DFT results

TcW4 in R-3m, (11-20) face
functional: r²SCAN
surface energy: 3.32 J/m²

Ir2Si3Te3 in R-3, light: 450, lifetime: 1, gap: HSE06, bands: semilocal
functional: a photovoltaic cell's simulation (drift-diffusion, with HSE06's gap and AMSET on r²SCAN's bands)
cell efficiency under the laser at 450 nm: 32.6 %
open-circuit voltage under the laser at 450 nm: 1.08 V
short-circuit current per watt under the laser at 450 nm: 361 mA/W
fill factor under the laser at 450 nm: 84 %

NbNi4Ti5 in P4/m, (211) face, NM calculation
functional: r²SCAN
surface energy: 2.02 J/m²

MgPNS2 in I-4
functional: r²SCAN+rVV10
net magnetic moment: 0.00 μB per atom

Sc7Si3 in I4/mcm
functional: r²SCAN
net magnetic moment: 0.00 μB per atom

BaGeNaO6Ta in F-43m
functional: HSE
calculated least direct gap: 5.25 eV

MnS in P63/mmc
functional: HSE
calculated least direct gap: 2.88 eV

Bi2HgSe4 in R-3m
functional: r²SCAN+rVV10
density: 8.11 g/cm³
energy above competing phases: 36 meV/atom
cohesive energy: 2.73 eV/atom

ordered Sc0.5In0.5N in P-3m1
functional: r²SCAN
formation energy: -1.04 eV per atom

LiN2Nb in R-3m
functional: SCAN
volume: 10.3 Å³ per atom

NiPd6Te in Fm-3m
functional: GGA-PBEsol
remark: the magnetic order is undecided
net magnetic moment: 0.10 μB per atom

Co3Mn2 in R-3m, (10-11) face
functional: r²SCAN
work function: 3.63 eV

ThZr2Fe9 in R-3m, (10-14) surface
functional: r²SCAN
work function: 3.51 eV

H16N4O12P4 in Cmce
functional: diffusion Monte Carlo on cohesion (with LDA's fixed nodes, against r²SCAN+rVV10)
correction by diffusion Monte Carlo to the cohesive energy: 0.00 eV per atom

As2CoPdSr in I-4m2
functional: r²SCAN
formation energy: -0.68 eV per atom

CuO6Sc2Te in Pca21
functional: r²SCAN+rVV10
density: 5.32 g/cm³
energy above competing phases: 117 meV/atom
cohesive energy: 5.59 eV/atom